Simulation summary

Within r²SCAN, TaRu2Au (space group P4/mmm) is found to have a Ru quadrupolar asymmetry parameter η_Q of 0.17.

La2CoPt3Si4 (space group P-4m2, tetragonal) was studied in r²SCAN, where its La quadrupolar asymmetry parameter η_Q equals 0.11.

Y4GaAl (space group C2/c, monoclinic) was studied in r²SCAN, where its Ga quadrupolar asymmetry parameter η_Q equals 0.10, its electric field gradient (EFG) V_zz at aluminum nuclei equals 2.78 ×10²¹ V/m² and its Al quadrupolar asymmetry parameter η_Q equals 0.58.

K2Mn2Br7 (space group P-1, triclinic) was studied in r²SCAN+U+rVV10, where its K quadrupolar asymmetry parameter η_Q equals 0.95 and its Mn quadrupolar asymmetry parameter η_Q equals 0.91.

RuRh2Pt2 (space group Immm, orthorhombic) was studied in r²SCAN, where its Ru quadrupolar asymmetry parameter η_Q equals 0.10, its electric field gradient (EFG) V_zz at platinum nuclei equals 3.79 ×10²¹ V/m² and its Pt quadrupolar asymmetry parameter η_Q equals 0.92.

Y2Rh2Ir3B4 (space group Fmmm) was studied in r²SCAN, where its Rh quadrupolar asymmetry parameter η_Q equals 0.42.

Within r²SCAN, YbAgAuSi2 (space group I-4m2, tetragonal) is found to have a Si quadrupolar asymmetry parameter η_Q of 0.50.

RuPt5 (space group C2/m, monoclinic) was studied in r²SCAN, where its Ru quadrupolar asymmetry parameter η_Q equals 0.48.

Ni2Pt5Cu2 (space group C2/m, monoclinic) was studied in r²SCAN, where its Ni quadrupolar asymmetry parameter η_Q equals 0.41.

BaPd5Au7 (space group Imm2, orthorhombic) was studied in r²SCAN, where its Ba quadrupolar asymmetry parameter η_Q equals 0.17.

SrLaIr (space group P21/m, monoclinic) was studied in r²SCAN, where its La quadrupolar asymmetry parameter η_Q equals 0.01.

CrMnPt2 (space group Pmmm, orthorhombic) was studied in r²SCAN, where its Mn quadrupolar asymmetry parameter η_Q equals 0.08.

Within r²SCAN, La3Pt2AuIn3 (space group P-62m) is found to have a La quadrupolar asymmetry parameter η_Q of 0.16, an electric field gradient (EFG) V_zz at platinum nuclei of 44.4 ×10²¹ V/m² and a Pt quadrupolar asymmetry parameter η_Q of 0.00.

Within r²SCAN, MnCo5Pt6 (space group P2/m) is found to have a Mn quadrupolar asymmetry parameter η_Q of 0.06.

Ba2Au6InGe (space group C2/m) was studied in r²SCAN, where its Ge quadrupolar asymmetry parameter η_Q equals 0.46.

C6H4BrHgNO2 (space group C2/c, monoclinic) was studied in r²SCAN+rVV10, where its N quadrupolar asymmetry parameter η_Q equals 0.17, its electric field gradient (EFG) V_zz at mercury nuclei equals -20.4 ×10²¹ V/m² and its Hg quadrupolar asymmetry parameter η_Q equals 0.53.